| Compound | Symmetry | Case | Functional | Remark | Work function [eV] |
|---|---|---|---|---|---|
| InPd4Sb3 | Imm2 | (010) surface, 5.6 Å film | r2SCAN+SOC | - | 4.75 |
| RhPt2Zn | R-3m | (11-20) surface, 9.6 Å film | GGA-PBEsol | - | 4.86 |
| HfCuZn | P-62m, hexagonal | (10-10) face, 11.7 Å film | r2SCAN+SOC | - | 3.96 |
| Pd$_{2}$Au$_{8}$Al | C2/m, monoclinic | (100) face, 20.7 Å film | GGA-PBEsol | - | 4.92 |
| SrLaGe$_{4}$ | I-4m2, tetragonal | (100) face, 6.7 Å film | r²SCAN | - | 3.51 |
| TiTaC | P3m1, trigonal | (11-20) face, 7.6 Å film | GGA-PBEsol | - | 3.44 |
| Ba$_{2}$Mg$_{2}$ScBi$_{4}$ | C2/m, monoclinic | (001) face, 14.4 Å film | HSE | - | 2.36 |
| SnSiTe$_{3}$ | P-31m, trigonal | 2D sheet, 2 layers | LDA | - | 5.03 |
| MnSb2 | Pa-3 | (001) surface, 6.5 Å film | HSE | doubtful | 4.68 |
| La3RhSe2 | I4/mmm | (001) surface, 8.9 Å film | GGA-PBEsol | - | 2.85 |
| AuZn$_{2}$Ga | P4/mmm, tetragonal | (110) face, 12.3 Å film | r²SCAN | - | 4.35 |
| Sc$_{5}$SiSe$_{4}$ | I4/m, tetragonal | (100) face, 4.3 Å film | r²SCAN | - | 3.19 |
| Ir$_{4}$Al | - | thin (100)-oriented layer, about 9 Å thick ({310} on the underlying cubic axes) | GGA-PBEsol | - | 4.93 |
| Ta$_{2}$NbMo$_{5}$ | I4/mmm, tetragonal | (100) face, 9.0 Å film | r²SCAN | - | 4.53 |
| ZrAg5 | C2/m | (100) surface, 13.1 Å film | optB88-vdW | - | 4.39 |
| Pt3In | I4/mmm | (100) surface, 6.1 Å film | GGA-PBEsol | - | 5.12 |
| Tb2Fe2CSi2 | C2/m | (010) surface, 5.8 Å film | GGA-PBEsol | - | 3.97 |
| Zr$_{4}$InGeN$_{2}$ | P-6m2, hexagonal | (11-20) face, 8.1 Å film | r2SCAN+SOC | - | 3.25 |
| Pb2Cd2SnSe5 | R-3m | (11-20) surface, 6.3 Å film | LDA | doubtful | 4.58 |
| MoCr | Cmmm, orthorhombic | (010) face, 10.7 Å film | TASK | - | 4.23 |
| Sr$_{3}$Mg$_{2}$Zn$_{7}$ | C2/m, monoclinic | (100) face, 9.3 Å film | GGA-PBEsol | - | 3.09 |
| Pt6Ni5Al | C2/m | (100) surface, 6.5 Å film | HSE12 | doubtful | 4.71 |
| Zr$_{2}$PtPdGa$_{2}$ | P-6m2, hexagonal | (11-20) face, 11.2 Å film | GGA-PBEsol | - | 4.65 |
| PtNi3 | R-3m | (11-20) surface, 6.5 Å film | HSE | doubtful | 4.38 |